{"compound": "zinc-blende AlAs", "space_group": "F-43m", "system": "-1.2% uniaxial strain along [110]", "observed": "unstrained AlAs (F-43m): electron mass 0.34 m_e (300 K, density-of-states, per valley)", "method": "PBEsol+D3", "remark": "doubtful", "effective mass of electrons [mₑ]": 0.30}
{"compound": "YScAlN₃", "space_group": "P3m1", "method": "DFT-PBEsol", "remark": "doubtful: the gap is so narrow that the bands may be inverted", "effective mass of electrons [mₑ]": 0.27}
{"compound": "boron nitride (BN)", "space_group": "P6̄m2", "system": "-4.5% biaxial strain parallel to (0001), zero out-of-plane strain", "method": "DFT (LDA)", "effective mass of electrons [mₑ]": 0.84}
{"compound": "ordered Ga₀.₅Al₀.₅N", "space_group": "P3m1", "system": "with the lattice vectors of InAlN₂", "method": "GLLB-SC", "effective mass of electrons [mₑ]": 0.19}
{"compound": "NaNCO", "space_group": "R3m", "system": "-1% biaxial strain in the (0001) plane", "method": "GLLB-SC", "effective mass of electrons [mₑ]": 0.67}
{"compound": "cubic BAs", "space_group": "F-43m", "method": "DFT-r2SCAN", "effective mass of electrons [mₑ]": 0.29}
{"compound": "α-zinc thioaluminate", "method": "DFT (LDA)", "effective mass of electrons [mₑ]": 0.40}
{"compound": "MgZn₂SSe₂", "space_group": "I4̄m2", "method": "PBE+D4", "effective mass of electrons [mₑ]": 0.14}
{"compound": "AlH3", "space_group": "R-3c", "system": "at 10 GPa", "method": "LDA (VWN)", "effective mass of electrons [mₑ]": 0.33}
{"compound": "B₄PN₃", "space_group": "P4̄3m", "method": "DFT (LDA)", "effective mass of electrons [mₑ]": 0.35}
{"compound": "AlBN₂", "space_group": "P4̄m2", "system": "+2% biaxial strain parallel to (110), zero out-of-plane strain", "method": "optB88-vdW", "effective mass of electrons [mₑ]": 0.42}
{"compound": "GaBP₂", "space_group": "P4̄m2", "method": "AM05", "remark": "doubtful: the gap is so narrow that the bands may be inverted", "effective mass of electrons [mₑ]": 0.25}
{"compound": "lead chloride (PbCl₂)", "space_group": "Fm3̄m", "method": "DFT (LDA)", "effective mass of electrons [mₑ]": 0.43}
{"compound": "HfSiO4", "space_group": "I41/amd", "system": "at 3 GPa", "method": "DFT-PBEsol", "remark": "doubtful", "effective mass of electrons [mₑ]": 3.06}
{"compound": "antifluorite Li2Se", "space_group": "Fm-3m", "method": "GLLB-SC", "effective mass of electrons [mₑ]": 0.39}
{"compound": "Pb₃CdS₄", "space_group": "R3̄m", "method": "DFT-PBE", "remark": "doubtful", "effective mass of electrons [mₑ]": 0.25}